DFT results

| formula | space group | case | theory | remark | result | experiment |
|---|---|---|---|---|---|---|
| Co₂CsP₂ | I4/mmm, tetragonal | -1.6% uniaxial strain along [001] | LDA | - | density of states within about 0.2 eV of the Fermi level 0.548 states/eV per atom | - |
| rock salt AlN | - | at 15 GPa | HSE06+BSE | - | refractive index at 589 nm with excitons 2.341 | AlN (P63mc) at ambient pressure: refractive index 2.2 |
| FeMgO₂ | I4₁/amd, tetragonal | - | r²SCAN | - | density 4.889 g/cm³; mean distance to the nearest neighbour 2.073 Å; lattice constant a 4.219 Å; lattice constant c 8.558 Å; mean distance from the Fe site to its 6 nearest neighbours 2.147 Å | - |
| Hf6Mn3Ni2Ir | Immm | - | r²SCAN | - | calculated band gap 0.00 eV | - |
| KLaO₆Ti₂ | C2/m, monoclinic | +2% uniaxial strain along [010], other dimensions held | PBEsol+DMFT | - | calculated band gap 4.81 eV | - |
| BaBiO₆Pd | P312, trigonal | on the lattice of BaPdSbO6 | SevenNet-0 (machine-learned potential) | - | lowest optical phonon at the zone centre (negative if imaginary) 79.96 cm⁻¹ | - |
| Zr2SSeTe2 | P3m1 | - | rMS-RPBEl | doubtful: it includes the strain energy of another functional's geometry | energy of formation -1.16 eV/atom | - |
| Ag₂RuW | Ama2, orthorhombic | - | PBEsol | - | elastic Debye temperature 268.5 K | - |
| CHfN₂Nb₃ | Imm2, orthorhombic | - | MACE-MPA-0 (machine-learned potential) | - | shear modulus (Hill average) 113.3 GPa; Young's modulus (Hill average) 296.4 GPa; Poisson's ratio (Hill average) 0.308; longitudinal speed of sound in a polycrystal 6.589 km/s; transverse speed of sound in a polycrystal 3.471 km/s; elastic Debye temperature 497.3 K | - |
| HfPt₂Ru₂Sb₄Ti₃ | C2, monoclinic | - | HSE06 | - | mean distance from Ti to its 10 nearest neighbours 2.913 Å; mean distance from Hf to its 10 nearest neighbours 2.933 Å | - |
| Be₂Cd₂HgS₅ | R3m, rhombohedral | - | vdW-DF-cx | doubtful: it includes the strain energy of another functional's geometry | energy of formation -0.65 eV/atom | - |
| Mo2TiSi3 | Amm2 | +0.75% uniaxial strain along [010] | MACE-MPA-0 (machine-learned potential) | - | energy relative to the unstrained cell 0.972 meV/atom; uniaxial stress, positive in tension 2.931 GPa | - |
| Pd₅Sn | R32, rhombohedral | on the lattice of Au5Sn | r²SCAN | - | density of states within about 0.2 eV of the Fermi level 0.731 states/eV per atom | - |
| Hg2Zn3S2Te3 | Imm2 | -1% uniaxial strain along [100] | Stillinger-Weber (force field) | - | lowest optical phonon at the zone centre (negative if imaginary) 37.31 cm⁻¹ | - |
| GaInSe₂Te | Cm, monoclinic | - | LDA | - | energy of formation -0.41 eV/atom | - |
| NZr₂ | P4₂/mnm, tetragonal | on the lattice of Ti2N | r²SCAN | - | density of states within about 0.2 eV of the Fermi level 0.484 states/eV per atom | - |
| TaAl3 | Pm-3m | - | HSE12 | - | calculated band gap 0.00 eV | TaAl3 (I4/mmm): band gap 0 eV (metallic, no gap) |
| TiHg | Pmma | on the lattice of TiAu | r²SCAN | - | density of states within about 0.2 eV of the Fermi level 1.070 states/eV per atom; mean Fermi velocity 2.378 10⁵ m/s | - |
| HgMgSeTe | Cm, monoclinic | - | HSE06 | - | energy of formation -0.73 eV/atom | - |
| Al₂As₃Ga₃N₂ | R3m, rhombohedral | on the lattice of Ga3Al2N2P3 | r²SCAN+D4 | - | density of states within about 0.2 eV of the Fermi level 0.081 states/eV per atom | - |
| Cs₃RbSe₂ | P-4m2, tetragonal | - | r²SCAN | - | lowest optical phonon at the zone centre (negative if imaginary) 39.58 cm⁻¹; mean lattice thermal conductivity at 300 K 0.898 W/(m K); lattice thermal conductivity across the c axis at 300 K 0.923 W/(m K); lattice thermal conductivity along the c axis at 300 K 0.850 W/(m K); mean lattice thermal conductivity at 300 K with a single isotope of each element 0.899 W/(m K) | - |
| W₂Zr₃ | I4/mmm, tetragonal | on the lattice of Ta3W2 | PBEsol | - | lowest optical phonon at the zone centre (negative if imaginary) 69.99 cm⁻¹ | - |
| InNTiY₂ | P4/mmm, tetragonal | - | r²SCAN+rVV10 | - | density of states within about 0.2 eV of the Fermi level 0.371 states/eV per atom; spin polarisation near the Fermi level 8.95 %; largest spin moment on one atom 0.942 μB | - |
| Pd₃Si₂Zr | P6/mmm, hexagonal | - | HSE06 | - | calculated band gap 0.00 eV | - |